DFT results

r²SCAN gives Y2NbB4N (P63/mmc, hexagonal) a shear modulus of 181 GPa and a Young's modulus (Y) of 421 GPa. r²SCAN predicts that cesium perrhenate (I41/a, tetragonal) has a volume per atom of 21.4 Å^3/atom.